| Crystal | Case | Method | Remark | Transition level above valence band (+1/0) [eV] | Transition level below conduction band (+1/0) [eV] |
|---|---|---|---|---|---|
| zircon-type hafnium orthosilicate | Si-site Pb (Pb_{Si}) | r2SCAN with HSE06 band edges + a polaron self-interaction correction | spin-orbit coupling matters here, and is left out; the host's gap may be too narrow; the carriers probably lie mostly on the host's atoms | 0.85 | 6.40 |